{"formula": "Mo1 Ni1", "sg": "P4/mmm, no. 123", "xc": "DFT (PBEsol)", "formation energy [eV/atom]": 0.00}
{"formula": "O8 Pb6 Si1", "sg": "F-43m, no. 216", "xc": "r2SCAN meta-GGA", "formation energy [eV/atom]": -1.64}
{"formula": "WTi2TaC4", "sg": "R3m", "xc": "r²SCAN+SOC", "remark": "doubtful: it includes the strain energy of another functional's geometry", "formation energy [eV/atom]": -0.70}
{"formula": "O2 Ti1", "sg": "Ibam, no. 72", "xc": "HSE06 hybrid DFT", "remark": "doubtful: it includes the strain energy of another functional's geometry", "formation energy [eV/atom]": -3.15, "experimental value": "O2 Ti1 (phase not stated): formation enthalpy = -944 kJ/mol (298 K)"}
{"formula": "Ag3 Ga1 O8 P2", "sg": "C2/m, no. 12", "xc": "r²SCAN+D4", "remark": "doubtful: it includes the strain energy of another functional's geometry", "formation energy [eV/atom]": -1.76}
{"formula": "BaMgAu", "sg": "P4/nmm", "xc": "HSE06 hybrid DFT", "formation energy [eV/atom]": -0.53}
{"formula": "Cs2 Na2 Po1 Te1", "sg": "Imma, no. 74", "xc": "optB86b-vdW", "remark": "doubtful: it includes the strain energy of another functional's geometry", "formation energy [eV/atom]": -1.01}
{"formula": "Cu2 Hf1 Sc3", "sg": "P4/mmm, no. 123", "xc": "PET-OMat-S (machine-learned potential)", "formation energy [eV/atom]": -0.16}
{"formula": "Al1 Au1", "sg": "P6_3/mmc, no. 194", "xc": "r2SCAN meta-GGA", "formation energy [eV/atom]": -0.33, "experimental value": "Al1 Au1 (phase not stated): formation enthalpy = -18.5 kcal/mol (298 K)"}
{"formula": "S3 Se1 V1 Zr1", "sg": "P3m1, no. 156", "xc": "HSE06 hybrid DFT", "remark": "doubtful: it includes the strain energy of another functional's geometry", "formation energy [eV/atom]": -1.30}
{"formula": "ordered MoSi0.5Ge1.5", "sg": "Amm2, no. 38", "xc": "HSE06 hybrid DFT", "formation energy [eV/atom]": -0.25}
{"formula": "V2SbS", "sg": "R3m", "xc": "HSE06 hybrid DFT", "formation energy [eV/atom]": -0.29}
{"formula": "Li2 Mg1 S4 Sn1", "sg": "I-42m, no. 121", "xc": "HSE06 hybrid DFT", "formation energy [eV/atom]": -1.17}
{"formula": "TaTi2Mo5", "sg": "I4/mmm", "xc": "r²SCAN+SOC", "formation energy [eV/atom]": -0.10}
{"formula": "Mo2Ru", "sg": "P-3m1", "xc": "AM05", "remark": "doubtful: it includes the strain energy of another functional's geometry", "formation energy [eV/atom]": 0.20}
{"formula": "Hf2 O9 Pb1 Sr3", "sg": "P-3m1, no. 164", "xc": "DFT (PBEsol)", "formation energy [eV/atom]": -2.81}
{"formula": "Cr1 Rh3", "sg": "Pm-3m, no. 221", "xc": "PET-OMat-S (machine-learned potential)", "formation energy [eV/atom]": -0.12}
{"formula": "AcHgO6I", "sg": "P312", "xc": "DFT (PBEsol)", "formation energy [eV/atom]": -1.32}
{"formula": "ordered InP0.25As0.25Sb0.5", "sg": "P-4m2, no. 115", "xc": "SCAN+rVV10", "formation energy [eV/atom]": -0.18}
{"formula": "ordered In0.25Al0.75As0.25Sb0.75", "sg": "Amm2, no. 38", "xc": "PET-MAD-S 1.6 (machine-learned potential)", "formation energy [eV/atom]": -0.30}
{"formula": "Nb3 S5 Se3 Ti1", "sg": "P3m1, no. 156", "xc": "rVV10", "formation energy [eV/atom]": -1.08}
{"formula": "LaZr2CoIr", "sg": "Cmcm", "xc": "r2SCAN meta-GGA", "formation energy [eV/atom]": -0.48}
{"formula": "Mo1 Sn1 Y1", "sg": "P4/nmm, no. 129", "xc": "r²SCAN+rVV10", "formation energy [eV/atom]": -0.32}
{"formula": "F3 O3 Rb3 W1", "sg": "R3, no. 146", "xc": "r2SCAN meta-GGA", "formation energy [eV/atom]": -2.74}